Relaxed structures from a DFT study of the reaction O-H* + AsCl3 → O-AsCl2* + HCl (first ligand exchange) on hydroxylated α-Al2O3(0001), with 15.3 bridging OH per nm²

They can include metastable forms, forms that only their symmetry keeps from distorting, and reference structures, such as a clean host or a free molecule. Many lattices were held, and may come from another functional. Learned potentials proposed many of the starting structures, and made any amorphous part.

A slab (49 Al, 1 As, 3 Cl, 21 H and 84 O atoms), relaxed in r2SCAN+rVV10 with the first 35 atoms held:
158
Lattice="12.5758 0 0 -6.2879 10.891 0 0 0 25" pbc="T T F"
Al 0.001 0 6
Al 8.085 1.556 6
Al 3.594 3.112 6
Al -0.897 4.668 6
Al 7.187 6.224 6
Al 2.696 7.78 6
Al -1.796 9.335 6
O 11.002 0.59 6.137
O 1.299 1.069 6.137
O 3.871 1.453 6.137
O 6.511 2.146 6.137
O 9.383 2.625 6.137
O -0.621 3.009 6.137
O 2.019 3.702 6.137
O 4.892 4.181 6.137
O 7.464 4.565 6.137
O -2.472 5.258 6.137
O 0.401 5.737 6.137
O 2.972 6.121 6.137
O 5.612 6.814 6.137
O -4.091 7.293 6.137
O -1.519 7.677 6.137
O 1.121 8.369 6.137
O 3.994 8.848 6.137
O 6.565 9.233 6.137
O -3.37 9.925 6.137
O -0.498 10.404 6.137
O 2.074 10.789 6.137
Al 5.391 1.038 7.002
Al 0.899 2.594 7.002
Al 8.984 4.149 7.002
Al 4.492 5.705 7.002
Al 0.001 7.261 7.002
Al -4.491 8.817 7.002
Al 3.594 10.373 7.002
Al 2.695 0.518 7.279
Al 10.78 2.075 7.279
Al 6.29 3.631 7.278
Al 1.797 5.187 7.279
Al -2.695 6.743 7.278
Al 5.39 8.298 7.28
Al 0.899 9.854 7.278
O 4.276 0.068 8.278
O 6.788 0.559 8.274
O 9.6 0.931 8.276
O -0.214 1.623 8.278
O 2.296 2.117 8.281
O 5.108 2.488 8.277
O 7.87 3.178 8.276
O 10.382 3.671 8.274
O 0.618 4.043 8.279
O 3.376 4.733 8.282
O 5.887 5.224 8.276
O 8.699 5.599 8.274
O -1.114 6.291 8.275
O 1.399 6.782 8.275
O 4.206 7.153 8.278
O 6.971 7.846 8.276
O -3.094 8.339 8.274
O -0.283 8.711 8.275
O 2.48 9.402 8.277
O 4.991 9.893 8.276
O -4.774 10.268 8.276
Al 8.089 1.554 9.149
Al 3.597 3.11 9.148
Al -0.897 4.668 9.145
Al 7.187 6.222 9.148
Al -1.795 9.334 9.147
Al -6.288 10.889 9.15
Al 2.694 7.779 9.151
Al 5.393 1.038 9.604
Al 0.895 2.596 9.609
Al 8.981 4.149 9.605
Al 4.488 5.707 9.608
Al -0.002 7.263 9.605
Al -4.496 8.815 9.606
Al 3.592 10.372 9.609
O 8.36 0.121 10.457
O 11.188 0.478 10.463
O 1.112 0.965 10.461
O 3.869 1.678 10.457
O 6.698 2.034 10.458
O 9.198 2.519 10.459
O -0.622 3.232 10.46
O 2.202 3.59 10.488
O 4.699 4.072 10.468
O 7.461 4.789 10.452
O -2.287 5.145 10.456
O 0.21 5.629 10.453
O 2.968 6.337 10.467
O 5.799 6.704 10.455
O 8.299 7.186 10.459
O -1.521 7.901 10.457
O 1.307 8.26 10.456
O 3.807 8.737 10.462
O 6.563 9.457 10.458
O -3.185 9.812 10.457
O -0.685 10.299 10.459
Al 2.693 0.513 11.366
Al 10.781 2.072 11.387
Al 6.298 3.632 11.38
Al 1.782 5.192 11.389
Al -2.693 6.739 11.383
Al 5.393 8.294 11.388
Al 0.9 9.852 11.382
Al 12.554 0.018 11.72
Al 8.066 1.577 11.715
Al 3.584 3.124 11.714
Al -0.925 4.683 11.706
Al 7.169 6.243 11.715
Al 2.676 7.801 11.72
Al -1.819 9.351 11.713
O 6.938 0.445 12.602
H 4.839 0.587 12.623
O 9.604 1.099 12.561
O -0.425 1.539 12.624
O 2.472 1.993 12.626
O 5.125 2.65 12.558
O 7.654 3.094 12.62
O -2.046 3.554 12.598
O 0.614 4.229 12.583
O 6.025 5.115 12.563
H 3.937 5.292 12.637
O 8.71 5.762 12.552
O -1.32 6.207 12.614
O 1.533 6.675 12.573
H -0.571 6.829 12.63
O 4.215 7.315 12.558
O 6.762 7.76 12.621
O -2.946 8.221 12.598
O -0.28 8.885 12.563
O 2.27 9.321 12.619
O 5.138 9.775 12.597
H 3.026 9.935 12.646
O -4.763 10.44 12.556
O -2.217 10.879 12.616
H 0.323 2.16 12.669
H 8.399 3.72 12.661
O 3.19 4.657 12.655
H 7.516 8.375 12.65
H 7.336 0.16 13.43
H 2.932 1.598 13.374
H -1.663 3.282 13.437
H -2.569 7.945 13.438
H 5.494 9.498 13.446
H 9.773 1.345 13.471
H 5.419 2.801 13.457
H 0.664 4.61 13.466
H 6.282 4.894 13.462
H 8.892 5.986 13.465
H 1.776 6.471 13.48
H 4.392 7.506 13.48
H -0.128 9.166 13.467
H -4.601 10.676 13.47
As 3.037 3.832 15.161
Cl 4.763 5.124 15.607
Cl 1.444 5.313 15.599
Cl 2.966 2.78 17.117

A slab (49 Al, 1 As, 3 Cl, 21 H and 84 O atoms), relaxed in r2SCAN+rVV10 with the first 35 atoms held:
158
Lattice="12.5758 0 0 -6.2879 10.891 0 0 0 25" pbc="T T F"
Al 0.001 0 6
Al 8.085 1.556 6
Al 3.594 3.112 6
Al -0.897 4.668 6
Al 7.187 6.224 6
Al 2.696 7.78 6
Al -1.796 9.335 6
O 11.002 0.59 6.137
O 1.299 1.069 6.137
O 3.871 1.453 6.137
O 6.511 2.146 6.137
O 9.383 2.625 6.137
O -0.621 3.009 6.137
O 2.019 3.702 6.137
O 4.892 4.181 6.137
O 7.464 4.565 6.137
O -2.472 5.258 6.137
O 0.401 5.737 6.137
O 2.972 6.121 6.137
O 5.612 6.814 6.137
O -4.091 7.293 6.137
O -1.519 7.677 6.137
O 1.121 8.369 6.137
O 3.994 8.848 6.137
O 6.565 9.233 6.137
O -3.37 9.925 6.137
O -0.498 10.404 6.137
O 2.074 10.789 6.137
Al 5.391 1.038 7.002
Al 0.899 2.594 7.002
Al 8.984 4.149 7.002
Al 4.492 5.705 7.002
Al 0.001 7.261 7.002
Al -4.491 8.817 7.002
Al 3.594 10.373 7.002
Al 2.695 0.517 7.281
Al 10.78 2.073 7.28
Al 6.292 3.631 7.277
Al 1.796 5.188 7.277
Al -2.696 6.743 7.276
Al 5.39 8.299 7.281
Al 0.9 9.855 7.276
O 4.277 0.069 8.276
O 6.789 0.556 8.271
O 9.603 0.929 8.275
O -0.211 1.624 8.282
O 2.295 2.127 8.289
O 5.111 2.491 8.279
O 7.872 3.176 8.276
O 10.382 3.668 8.27
O 0.622 4.044 8.288
O 3.375 4.729 8.285
O 5.885 5.221 8.282
O 8.696 5.597 8.274
O -1.119 6.292 8.266
O 1.399 6.782 8.272
O 4.205 7.15 8.279
O 6.969 7.845 8.278
O -3.097 8.339 8.273
O -0.286 8.712 8.272
O 2.483 9.402 8.273
O 4.994 9.894 8.277
O -4.773 10.271 8.277
Al 8.092 1.548 9.15
Al 3.606 3.111 9.141
Al -0.91 4.669 9.137
Al 2.693 7.784 9.149
Al -1.801 9.335 9.149
Al 0.003 0 9.155
Al 7.188 6.222 9.153
Al 5.4 1.028 9.605
Al 0.898 2.597 9.618
Al 8.975 4.141 9.607
Al 4.493 5.708 9.61
Al -0.011 7.281 9.593
Al -4.494 8.813 9.608
Al 3.599 10.369 9.611
O 3.855 1.67 10.436
O 6.713 2.027 10.44
O 0.178 5.637 10.418
O 1.317 8.255 10.441
O 8.367 0.113 10.457
O 11.196 0.477 10.465
O 1.123 0.973 10.473
O 9.206 2.512 10.459
O -0.618 3.235 10.463
O 2.215 3.614 10.54
O 4.689 4.082 10.495
O 7.455 4.784 10.46
O -2.297 5.137 10.452
O 2.969 6.314 10.466
O 5.801 6.699 10.463
O 8.296 7.18 10.457
O -1.528 7.898 10.45
O 3.816 8.729 10.456
O 6.571 9.462 10.462
O -3.185 9.808 10.457
O -0.68 10.289 10.458
Al 1.708 5.231 11.308
Al 2.7 0.499 11.386
Al 10.784 2.068 11.397
Al 6.316 3.614 11.384
Al -2.704 6.732 11.382
Al 5.406 8.302 11.4
Al 0.911 9.837 11.386
Al -0.014 0.023 11.73
Al 8.071 1.563 11.718
Al 3.616 3.066 11.699
Al -0.933 4.676 11.705
Al 7.158 6.238 11.725
Al 2.708 7.793 11.724
Al -1.811 9.337 11.715
O 5.171 2.615 12.478
O 1.607 6.628 12.512
O 4.248 7.325 12.541
O 6.935 0.432 12.588
H 4.851 0.566 12.63
O 9.61 1.095 12.563
O -0.419 1.545 12.626
O 7.676 3.093 12.607
O -2.04 3.553 12.604
H 8.434 3.702 12.644
O 0.641 4.269 12.577
O 6.014 5.103 12.608
O 8.698 5.755 12.556
O -1.331 6.203 12.592
H -0.613 6.858 12.624
O 6.776 7.763 12.621
O -2.948 8.215 12.592
O -0.268 8.85 12.553
O 2.271 9.304 12.616
O 5.145 9.784 12.598
O -4.756 10.449 12.567
O -2.209 10.864 12.602
O 2.506 2.003 12.662
H 0.326 2.166 12.685
H 7.541 8.363 12.653
H 3.022 9.922 12.665
H 4.242 5.125 12.841
O 3.4 4.578 12.919
H 2.962 1.645 13.437
H 5.334 2.61 13.429
H -2.599 7.95 13.448
H 7.268 0.178 13.454
H 9.774 1.326 13.478
H -1.679 3.305 13.461
H 0.603 4.7 13.451
H 6.355 4.815 13.462
H 8.878 5.967 13.473
H 1.47 6.551 13.471
H 4.388 7.435 13.484
H -0.094 9.062 13.473
H 5.477 9.498 13.454
H -4.589 10.684 13.481
As 2.94 4.236 14.751
Cl 0.965 5.806 15.321
Cl 4.444 2.462 15.406
Cl 4.327 5.757 15.503

A slab (49 Al, 1 As, 3 Cl, 21 H and 84 O atoms), relaxed in r2SCAN+rVV10 with the first 35 atoms held:
158
Lattice="12.5758 0 0 -6.2879 10.891 0 0 0 25" pbc="T T F"
Al 0.001 0 6
Al 8.085 1.556 6
Al 3.594 3.112 6
Al -0.897 4.668 6
Al 7.187 6.224 6
Al 2.696 7.78 6
Al -1.796 9.335 6
O 11.002 0.59 6.137
O 1.299 1.069 6.137
O 3.871 1.453 6.137
O 6.511 2.146 6.137
O 9.383 2.625 6.137
O -0.621 3.009 6.137
O 2.019 3.702 6.137
O 4.892 4.181 6.137
O 7.464 4.565 6.137
O -2.472 5.258 6.137
O 0.401 5.737 6.137
O 2.972 6.121 6.137
O 5.612 6.814 6.137
O -4.091 7.293 6.137
O -1.519 7.677 6.137
O 1.121 8.369 6.137
O 3.994 8.848 6.137
O 6.565 9.233 6.137
O -3.37 9.925 6.137
O -0.498 10.404 6.137
O 2.074 10.789 6.137
Al 5.391 1.038 7.002
Al 0.899 2.594 7.002
Al 8.984 4.149 7.002
Al 4.492 5.705 7.002
Al 0.001 7.261 7.002
Al -4.491 8.817 7.002
Al 3.594 10.373 7.002
Al 2.698 0.52 7.281
Al 10.779 2.075 7.281
Al 6.289 3.628 7.279
Al 1.795 5.183 7.279
Al -2.693 6.742 7.275
Al 5.391 8.301 7.276
Al 0.898 9.856 7.277
O 4.279 0.067 8.276
O 6.79 0.556 8.272
O 9.6 0.929 8.278
O -0.216 1.625 8.279
O 2.292 2.125 8.288
O 5.107 2.491 8.277
O 7.869 3.179 8.278
O 10.379 3.669 8.272
O 0.618 4.042 8.284
O 3.371 4.731 8.287
O 5.882 5.227 8.28
O 8.694 5.599 8.271
O -1.115 6.289 8.271
O 1.401 6.775 8.275
O 4.203 7.151 8.281
O 6.968 7.847 8.276
O -3.092 8.34 8.272
O -0.28 8.709 8.271
O 2.489 9.4 8.278
O 4.993 9.892 8.283
O -4.77 10.272 8.271
Al 0.009 0.011 9.148
Al -0.904 4.666 9.146
Al 7.187 6.223 9.141
Al 2.689 7.776 9.132
Al -1.787 9.336 9.15
Al 8.085 1.551 9.154
Al 3.599 3.106 9.16
Al 5.389 1.036 9.612
Al 0.895 2.604 9.625
Al 8.97 4.143 9.606
Al 4.478 5.697 9.603
Al -0.006 7.258 9.604
Al -4.471 8.822 9.592
Al 3.593 10.374 9.611
O 3.853 1.676 10.443
O 6.703 2.033 10.446
O -2.304 5.145 10.445
O 0.196 5.623 10.444
O 8.295 7.186 10.447
O -1.522 7.901 10.447
O 1.32 8.266 10.426
O 6.59 9.477 10.435
O 8.366 0.113 10.463
O 11.19 0.471 10.471
O 1.112 0.972 10.469
O 9.195 2.515 10.46
O -0.632 3.23 10.465
O 2.194 3.605 10.536
O 4.677 4.083 10.478
O 7.443 4.797 10.456
O 2.978 6.316 10.501
O 5.782 6.715 10.463
O 3.827 8.715 10.48
O -3.178 9.812 10.454
O -0.675 10.292 10.459
Al 5.461 8.344 11.311
Al 2.701 0.506 11.39
Al 10.77 2.071 11.401
Al 6.281 3.63 11.388
Al 1.734 5.181 11.431
Al -2.697 6.744 11.377
Al 0.91 9.849 11.394
Al -0.018 0.037 11.728
Al 8.055 1.585 11.727
Al 3.58 3.105 11.74
Al -0.956 4.681 11.704
Al 7.189 6.244 11.707
Al 2.654 7.781 11.674
Al -1.805 9.345 11.719
O 5.147 2.652 12.49
O 1.585 6.659 12.526
O -0.257 8.857 12.548
O 6.943 0.43 12.592
O 9.594 1.095 12.566
O -0.442 1.537 12.635
O 2.471 1.959 12.632
O 7.645 3.121 12.601
O 10.498 3.554 12.592
H 8.404 3.729 12.648
O 0.555 4.269 12.63
O 5.96 5.186 12.555
O 8.7 5.764 12.551
O -1.356 6.209 12.586
H 4.631 6.258 12.558
H -0.624 6.845 12.645
O 4.265 7.205 12.623
O 6.766 7.773 12.582
O -2.953 8.225 12.583
H 7.522 8.386 12.643
O 2.31 9.275 12.614
O 5.138 9.736 12.573
H 3.039 9.919 12.649
O -4.776 10.425 12.562
O -2.213 10.859 12.605
H 4.827 0.582 12.654
H 0.299 2.163 12.712
O 3.187 4.557 12.846
H 5.284 2.664 13.447
H -2.619 7.959 13.445
H 5.518 9.461 13.414
H 7.243 0.199 13.475
H 9.765 1.335 13.478
H 2.896 1.663 13.451
H -1.72 3.333 13.457
H 0.498 4.726 13.495
H 6.117 4.946 13.476
H 8.89 5.952 13.47
H 1.382 6.624 13.486
H -0.081 9.015 13.478
H -4.592 10.673 13.471
H 4.295 7.381 13.583
As 2.838 4.334 14.572
Cl 4.303 2.531 15.318
Cl 0.787 5.998 15.253
Cl 4.285 5.886 15.362

A slab (49 Al, 1 As, 3 Cl, 21 H and 84 O atoms), relaxed in r2SCAN+rVV10 with the first 35 atoms held:
158
Lattice="12.5758 0 0 -6.2879 10.891 0 0 0 25" pbc="T T F"
Al 0.001 0 6
Al 8.085 1.556 6
Al 3.594 3.112 6
Al -0.897 4.668 6
Al 7.187 6.224 6
Al 2.696 7.78 6
Al -1.796 9.335 6
O 11.002 0.59 6.137
O 1.299 1.069 6.137
O 3.871 1.453 6.137
O 6.511 2.146 6.137
O 9.383 2.625 6.137
O -0.621 3.009 6.137
O 2.019 3.702 6.137
O 4.892 4.181 6.137
O 7.464 4.565 6.137
O -2.472 5.258 6.137
O 0.401 5.737 6.137
O 2.972 6.121 6.137
O 5.612 6.814 6.137
O -4.091 7.293 6.137
O -1.519 7.677 6.137
O 1.121 8.369 6.137
O 3.994 8.848 6.137
O 6.565 9.233 6.137
O -3.37 9.925 6.137
O -0.498 10.404 6.137
O 2.074 10.789 6.137
Al 5.391 1.038 7.002
Al 0.899 2.594 7.002
Al 8.984 4.149 7.002
Al 4.492 5.705 7.002
Al 0.001 7.261 7.002
Al -4.491 8.817 7.002
Al 3.594 10.373 7.002
Al 2.696 0.52 7.281
Al 10.779 2.074 7.279
Al 6.288 3.629 7.279
Al 1.798 5.185 7.279
Al -2.695 6.741 7.276
Al 5.391 8.301 7.278
Al 0.9 9.856 7.278
O 4.281 0.066 8.281
O 6.787 0.556 8.277
O 9.597 0.931 8.274
O -0.212 1.626 8.274
O 2.297 2.121 8.283
O 5.107 2.489 8.28
O 7.866 3.177 8.278
O 10.375 3.67 8.269
O 0.619 4.048 8.282
O 3.376 4.733 8.285
O 5.884 5.224 8.277
O 8.695 5.598 8.27
O -1.114 6.29 8.275
O 1.402 6.778 8.281
O 4.203 7.149 8.279
O 6.97 7.848 8.271
O -3.089 8.339 8.273
O -0.279 8.708 8.279
O 2.48 9.4 8.279
O 4.993 9.895 8.274
O -4.768 10.271 8.271
Al 0.007 0.009 9.149
Al -0.907 4.661 9.143
Al 7.183 6.225 9.139
Al 2.696 7.78 9.143
Al -1.792 9.334 9.149
Al 8.086 1.552 9.155
Al 3.597 3.107 9.158
Al 5.391 1.032 9.615
Al 0.895 2.6 9.619
Al 8.967 4.145 9.606
Al 4.488 5.697 9.606
Al -0.003 7.26 9.6
Al -4.482 8.825 9.597
Al 3.601 10.376 9.607
O 11.192 0.486 10.449
O -0.64 3.238 10.441
O -2.301 5.148 10.448
O 8.299 7.183 10.433
O 6.58 9.477 10.434
O 8.367 0.117 10.454
O 1.117 0.971 10.465
O 3.865 1.671 10.46
O 6.694 2.028 10.464
O 9.188 2.517 10.459
O 2.212 3.603 10.496
O 4.687 4.077 10.482
O 7.445 4.792 10.455
O 0.198 5.642 10.464
O 2.979 6.314 10.501
O 5.791 6.713 10.451
O -1.516 7.894 10.466
O 1.317 8.239 10.467
O 3.823 8.723 10.451
O -3.172 9.813 10.455
O -0.665 10.283 10.472
Al 2.699 0.505 11.403
Al 10.773 2.075 11.385
Al 6.279 3.632 11.399
Al 1.749 5.182 11.393
Al -2.722 6.737 11.371
Al 5.445 8.342 11.356
Al 0.937 9.84 11.377
Al 12.555 0.034 11.728
Al 8.054 1.58 11.729
Al 3.582 3.102 11.732
Al -0.955 4.692 11.706
Al 7.179 6.251 11.698
Al 2.736 7.772 11.702
Al -1.802 9.345 11.711
O 5.124 2.651 12.549
O 0.578 4.242 12.518
O 8.69 5.758 12.542
O 5.124 9.782 12.54
O 6.954 0.403 12.606
O 9.599 1.104 12.557
O -0.434 1.553 12.614
O 2.444 1.984 12.6
H 0.322 2.164 12.646
O 7.638 3.11 12.612
O 10.507 3.561 12.589
O 5.983 5.179 12.565
O -1.387 6.202 12.622
H 4.678 6.413 12.567
O 4.298 7.324 12.61
O 6.79 7.781 12.558
O -2.958 8.23 12.569
H 7.531 8.405 12.63
O -0.256 8.81 12.6
O 2.304 9.28 12.594
O -4.769 10.434 12.554
O -2.201 10.854 12.621
H 4.821 0.601 12.661
H 8.394 3.722 12.658
O 3.153 4.595 12.75
O 1.68 6.635 12.666
H -0.785 6.956 12.657
H 3.053 9.901 12.659
H 0.886 7.124 12.912
H -1.715 3.296 13.443
H 7.345 0.162 13.452
H 9.797 1.277 13.478
H 2.73 1.755 13.489
H 5.27 2.869 13.477
H 0.699 4.274 13.475
H 6.194 4.946 13.477
H 8.872 5.957 13.46
H -2.704 7.993 13.464
H -0.149 9.198 13.474
H 5.285 9.532 13.463
H -4.618 10.615 13.483
H 4.452 7.738 13.845
As 3.115 5.221 14.376
Cl 4.612 8.224 15.226
Cl 4.82 4.033 15.319
Cl 1.529 3.924 15.38

A slab (49 Al, 1 As, 3 Cl, 21 H and 84 O atoms), relaxed in r2SCAN+rVV10 with the first 35 atoms held:
158
Lattice="12.5758 0 0 -6.2879 10.891 0 0 0 25" pbc="T T F"
Al 0.001 0 6
Al 8.085 1.556 6
Al 3.594 3.112 6
Al -0.897 4.668 6
Al 7.187 6.224 6
Al 2.696 7.78 6
Al -1.796 9.335 6
O 11.002 0.59 6.137
O 1.299 1.069 6.137
O 3.871 1.453 6.137
O 6.511 2.146 6.137
O 9.383 2.625 6.137
O -0.621 3.009 6.137
O 2.019 3.702 6.137
O 4.892 4.181 6.137
O 7.464 4.565 6.137
O -2.472 5.258 6.137
O 0.401 5.737 6.137
O 2.972 6.121 6.137
O 5.612 6.814 6.137
O -4.091 7.293 6.137
O -1.519 7.677 6.137
O 1.121 8.369 6.137
O 3.994 8.848 6.137
O 6.565 9.233 6.137
O -3.37 9.925 6.137
O -0.498 10.404 6.137
O 2.074 10.789 6.137
Al 5.391 1.038 7.002
Al 0.899 2.594 7.002
Al 8.984 4.149 7.002
Al 4.492 5.705 7.002
Al 0.001 7.261 7.002
Al -4.491 8.817 7.002
Al 3.594 10.373 7.002
Al 2.695 0.519 7.279
Al 10.78 2.075 7.279
Al 6.289 3.631 7.278
Al 1.797 5.187 7.278
Al -2.694 6.743 7.277
Al 5.39 8.298 7.279
Al 0.899 9.854 7.278
O 4.276 0.068 8.279
O 6.788 0.559 8.276
O 9.6 0.931 8.277
O -0.215 1.623 8.279
O 2.296 2.117 8.28
O 5.108 2.488 8.277
O 7.87 3.177 8.277
O 10.382 3.671 8.274
O 0.618 4.043 8.279
O 3.376 4.733 8.282
O 5.887 5.225 8.276
O 8.699 5.6 8.275
O -1.114 6.291 8.276
O 1.398 6.782 8.275
O 4.206 7.154 8.278
O 6.971 7.846 8.277
O -3.094 8.339 8.275
O -0.283 8.712 8.276
O 2.48 9.402 8.278
O 4.991 9.893 8.277
O -4.774 10.268 8.277
Al 0.001 -0.001 9.15
Al 8.088 1.554 9.149
Al 3.596 3.111 9.149
Al -0.897 4.668 9.146
Al 7.187 6.222 9.148
Al -1.795 9.334 9.148
Al 2.694 7.779 9.15
Al 5.392 1.037 9.605
Al 0.896 2.596 9.609
Al 8.981 4.149 9.605
Al 4.488 5.708 9.608
Al -0.002 7.263 9.605
Al -4.495 8.816 9.606
Al 3.592 10.372 9.608
O 8.361 0.121 10.459
O 11.188 0.477 10.464
O 1.112 0.966 10.462
O 3.869 1.678 10.458
O 6.698 2.034 10.459
O 9.198 2.519 10.461
O -0.623 3.232 10.459
O 2.202 3.59 10.488
O 4.7 4.073 10.468
O 7.462 4.789 10.453
O -2.288 5.145 10.458
O 0.21 5.63 10.453
O 2.968 6.337 10.466
O 5.799 6.704 10.456
O 8.299 7.186 10.46
O -1.521 7.901 10.458
O 1.307 8.26 10.456
O 3.807 8.739 10.462
O 6.565 9.458 10.46
O -3.186 9.812 10.46
O -0.686 10.299 10.461
Al 2.694 0.514 11.368
Al 10.78 2.071 11.386
Al 6.299 3.632 11.379
Al 1.782 5.192 11.39
Al -2.694 6.739 11.383
Al 5.393 8.295 11.387
Al 0.9 9.851 11.382
Al 12.554 0.018 11.72
Al 8.066 1.576 11.716
Al 3.584 3.125 11.715
Al -0.926 4.683 11.707
Al 7.168 6.244 11.714
Al 2.676 7.801 11.719
Al -1.82 9.351 11.715
O 6.937 0.445 12.604
H 4.842 0.586 12.621
O 9.604 1.099 12.563
O -0.425 1.54 12.624
O 2.474 1.994 12.628
O 5.126 2.653 12.559
O 7.655 3.094 12.621
O -2.046 3.554 12.601
O 0.614 4.227 12.58
O 6.026 5.115 12.566
H 3.938 5.291 12.637
O 8.708 5.763 12.555
O -1.321 6.208 12.615
O 1.534 6.675 12.573
H -0.57 6.828 12.628
O 4.215 7.317 12.558
O 6.762 7.761 12.622
O -2.945 8.221 12.6
O -0.279 8.883 12.563
O 2.269 9.321 12.621
O 5.14 9.776 12.6
H 3.024 9.935 12.648
O -4.763 10.442 12.56
O -2.216 10.88 12.616
H 0.322 2.162 12.662
H 8.402 3.718 12.659
O 3.19 4.659 12.654
H 7.517 8.376 12.651
H 7.334 0.157 13.431
H 2.94 1.601 13.374
H -1.656 3.282 13.437
H -2.562 7.94 13.436
H 5.509 9.493 13.441
H 9.773 1.354 13.47
H 5.416 2.804 13.458
H 0.668 4.599 13.466
H 6.302 4.885 13.456
H 8.879 6 13.467
H 1.784 6.468 13.477
H 4.391 7.512 13.48
H -0.117 9.143 13.47
H -4.608 10.694 13.471
As 3.039 3.854 15.168
Cl 4.745 5.174 15.597
Cl 1.423 5.316 15.588
Cl 2.974 2.836 17.141

A slab (49 Al, 1 As, 3 Cl, 21 H and 84 O atoms), relaxed in r2SCAN+rVV10 with the first 35 atoms held:
158
Lattice="12.5758 0 0 -6.2879 10.891 0 0 0 25" pbc="T T F"
Al 0.001 0 6
Al 8.085 1.556 6
Al 3.594 3.112 6
Al -0.897 4.668 6
Al 7.187 6.224 6
Al 2.696 7.78 6
Al -1.796 9.335 6
O 11.002 0.59 6.137
O 1.299 1.069 6.137
O 3.871 1.453 6.137
O 6.511 2.146 6.137
O 9.383 2.625 6.137
O -0.621 3.009 6.137
O 2.019 3.702 6.137
O 4.892 4.181 6.137
O 7.464 4.565 6.137
O -2.472 5.258 6.137
O 0.401 5.737 6.137
O 2.972 6.121 6.137
O 5.612 6.814 6.137
O -4.091 7.293 6.137
O -1.519 7.677 6.137
O 1.121 8.369 6.137
O 3.994 8.848 6.137
O 6.565 9.233 6.137
O -3.37 9.925 6.137
O -0.498 10.404 6.137
O 2.074 10.789 6.137
Al 5.391 1.038 7.002
Al 0.899 2.594 7.002
Al 8.984 4.149 7.002
Al 4.492 5.705 7.002
Al 0.001 7.261 7.002
Al -4.491 8.817 7.002
Al 3.594 10.373 7.002
Al 2.695 0.519 7.279
Al 10.78 2.075 7.279
Al 6.289 3.631 7.278
Al 1.797 5.187 7.278
Al -2.694 6.743 7.278
Al 5.39 8.299 7.279
Al 0.899 9.854 7.278
O 4.276 0.068 8.278
O 6.788 0.559 8.275
O 9.599 0.932 8.277
O -0.215 1.623 8.278
O 2.296 2.116 8.277
O 5.108 2.49 8.278
O 7.87 3.178 8.278
O 10.381 3.671 8.275
O 0.618 4.044 8.279
O 3.379 4.733 8.28
O 5.889 5.225 8.278
O 8.7 5.599 8.277
O -1.114 6.29 8.278
O 1.398 6.782 8.275
O 4.208 7.154 8.278
O 6.97 7.845 8.279
O -3.094 8.338 8.276
O -0.284 8.712 8.276
O 2.48 9.402 8.277
O 4.991 9.894 8.276
O -4.774 10.267 8.277
Al 8.088 1.554 9.148
Al 3.594 3.109 9.146
Al 2.694 7.779 9.148
Al -1.796 9.334 9.149
Al 0.002 0 9.15
Al -0.897 4.666 9.15
Al 7.188 6.222 9.151
Al 5.39 1.037 9.605
Al 0.897 2.596 9.61
Al 8.983 4.149 9.606
Al 4.488 5.708 9.605
Al -0.004 7.263 9.605
Al -4.495 8.817 9.607
Al 3.592 10.372 9.607
O 8.361 0.12 10.459
O 11.187 0.477 10.463
O 1.112 0.964 10.462
O 3.868 1.68 10.454
O 6.701 2.033 10.457
O 9.198 2.519 10.462
O -0.624 3.233 10.458
O 2.21 3.596 10.47
O 4.706 4.079 10.473
O 7.464 4.789 10.46
O -2.289 5.145 10.463
O 0.208 5.63 10.457
O 2.966 6.337 10.461
O 5.798 6.697 10.465
O 8.297 7.186 10.462
O -1.522 7.902 10.458
O 1.306 8.26 10.455
O 3.806 8.739 10.458
O 6.563 9.457 10.46
O -3.186 9.814 10.461
O -0.685 10.3 10.461
Al 2.695 0.517 11.383
Al 10.783 2.072 11.384
Al 6.3 3.63 11.373
Al 1.78 5.191 11.384
Al -2.693 6.741 11.384
Al 5.391 8.296 11.385
Al 0.899 9.851 11.383
Al 12.553 0.018 11.72
Al 8.068 1.571 11.715
Al 3.583 3.124 11.709
Al -0.924 4.687 11.72
Al 7.166 6.246 11.72
Al 2.673 7.799 11.713
Al -1.82 9.354 11.716
O 5.13 2.645 12.54
O 4.218 7.312 12.543
O 6.941 0.444 12.607
H 4.823 0.597 12.63
O 9.607 1.098 12.561
O -0.423 1.541 12.622
O 2.45 2.009 12.592
H 0.332 2.156 12.64
O 7.663 3.094 12.622
O -2.045 3.553 12.605
H 8.423 3.703 12.648
O 0.625 4.216 12.553
O 3.195 4.665 12.643
O 6.054 5.104 12.621
H 3.928 5.311 12.572
O 8.707 5.767 12.563
O -1.324 6.211 12.619
O 1.534 6.671 12.576
H -0.566 6.823 12.637
O 6.762 7.766 12.621
O -2.945 8.222 12.602
H 7.516 8.381 12.645
O -0.278 8.884 12.562
O 2.271 9.317 12.62
O 5.136 9.775 12.6
H 3.029 9.929 12.645
O -4.767 10.44 12.561
O -2.223 10.877 12.618
H 7.345 0.15 13.429
H 2.78 1.726 13.449
H 5.416 2.747 13.447
H -1.658 3.272 13.439
H 6.498 4.789 13.415
H -2.554 7.941 13.434
H 5.507 9.488 13.439
H 9.779 1.345 13.471
H 0.794 4.393 13.481
H 8.878 6.023 13.469
H 1.826 6.471 13.47
H 4.362 7.518 13.468
H -0.116 9.141 13.47
H -4.598 10.673 13.475
As 3.84 4.431 15.205
Cl 1.927 3.408 15.568
Cl 3.142 6.495 15.557
Cl 4.726 4.095 17.208
